First-principles data

[DFT (r2SCAN)] tetragonal Nb1 Se4 Y1 [I41/a]: frequency of the lowest Γ-point optical mode (negative values denote imaginary frequencies) = 35.01 1/cm
[DFT-PBEsol] monoclinic Au1 In2 [C2/c]: λep = 0.642, electron mean free path (EMFP) at room temperature = 8.735 nm
[SevenNet-0 (machine-learned potential)] BaNi2Ga2 [I4/mmm]: stiffness matrix element C44 = 34.80 GPa, Poisson's ratio (Hill) = 0.359, speed of sound (longitudinal, polycrystalline) = 3.489 km s⁻¹, vt (polycrystal) = 1.634 km s⁻¹, Debye temperature from elastic wave velocities = 204.2 K
[DFT (LDA)] tetragonal Co1 Ni1 Si2 Zr1 [I-4m2], [001] axis strained uniaxially by -2%: calculated Eg = 0.00 eV